Simulation summary

low-density amorphous SiO2, one NH3 molecule, at one cell's lowest site, centred 2.45 Å from the nearest atom of the undisturbed glass, closest contact N to Si 2.00 Å, at rest / r2SCAN+rVV10 (remark: the glass is a bond-switching model) / Bader charge of the molecule: 0.07 e / longest bond length in the molecule: 1.022 Å / largest displacement of an atom of the glass: 0.40 Å / strain energy of the glass: 1.05 eV